Computed values

Crystal, Symmetry, Functional, Result
ScSe3, "Cmcm, No. 63", r2SCAN+rVV10, "electrons per atom (filled shells, Sc 3d) 1.7; band centre from the Fermi level (filled shells, Sc 3d) -2.69 eV; electrons per atom (filled shells, Se 4p) 4.3; band centre from the Fermi level (filled shells, Se 4p) -3.29 eV"
SnZn5La12, "Immm, No. 71", DFT (r2SCAN), "electrons per atom (filled shells, La 5d) 2.4; band centre from the Fermi level (filled shells, La 5d) -1.12 eV; electrons per atom (filled shells, La 4f) 0.1; band centre from the Fermi level (filled shells, La 4f) -0.77 eV; electrons per atom (filled shells, Zn 3d) 9.9; band centre from the Fermi level (filled shells, Zn 3d) -7.18 eV"
TiPaCl6, "C2/m, No. 12", r2SCAN+U+rVV10, "electrons per atom (filled shells, Pa 6d) 2.1; electrons per atom (filled shells, Pa 5f) 1.8; band centre from the valence band top (filled shells, Pa 5f) -1.51 eV; electrons per atom (filled shells, Ti 3d) 2.6; band centre from the valence band top (filled shells, Ti 3d) -1.80 eV; electrons per atom (filled shells, Cl 3p) 5.3"
Y4Au3Ga, Pmm2, DFT (r2SCAN), "electrons per atom (filled shells, Ga 4p) 2.6; band centre from the Fermi level (filled shells, Ga 4p) -1.79 eV"
C17H16O4S, "Cc, No. 9", r2SCAN+rVV10, "electrons per atom (filled shells, S 3p) 3.9; band centre from the valence band top (filled shells, S 3p) -3.05 eV"
AlAg2Sc2, "Cmmm, No. 65", DFT (r2SCAN), "electrons per atom (filled shells, Sc 3d) 1.9; band centre from the Fermi level (filled shells, Sc 3d) -1.67 eV; electrons per atom (filled shells, Ag 4d) 9.8; band centre from the Fermi level (filled shells, Ag 4d) -5.43 eV; electrons per atom (filled shells, Al 3p) 2.7; band centre from the Fermi level (filled shells, Al 3p) -2.41 eV"
Dy2EuS4, "Pnma, No. 62", DFT (r2SCAN), "electrons per atom (filled shells, Eu 5d) 1.3; electrons per atom (filled shells, Eu 4f) 6.9; band centre from the valence band top (filled shells, Eu 4f) -0.07 eV; electrons per atom (filled shells, Dy 5d) 1.8; electrons per atom (filled shells, S 3p) 4.7; band centre from the valence band top (filled shells, S 3p) -3.77 eV"
Zn7Ag3, "C2/m, No. 12", DFT (r2SCAN), "electrons per atom (filled shells, Ag 4d) 9.8; band centre from the Fermi level (filled shells, Ag 4d) -5.72 eV; electrons per atom (filled shells, Zn 3d) 10; band centre from the Fermi level (filled shells, Zn 3d) -8.02 eV"